Simulation summary

Compound  Case  Functional  Transition-state interatomic distance of the Mo–P bond made in the reaction [Å]  Transition-state interatomic distance of the Cl–In bond made in the reaction [Å]  d(Mo–Cl) at the TS (bond cleaved) [Å]  Lower bound on ν_imag at the transition state [cm^-1]
InP(110) clean surface  reaction MoO2Cl2 → MoO2Cl* + Cl* (dissociative adsorption), 1.47 nm² cell  r2SCAN+rVV10  2.41  2.51  3.08  67